DFT results

Task: estimate the r²SCAN result for ZnPb3STe2Se in Pm.
Answer: enthalpy of mixing ΔH_mix from the Amm2 end members Pb3ZnSTe3 and Pb3ZnSSe3 11.46 meV/atom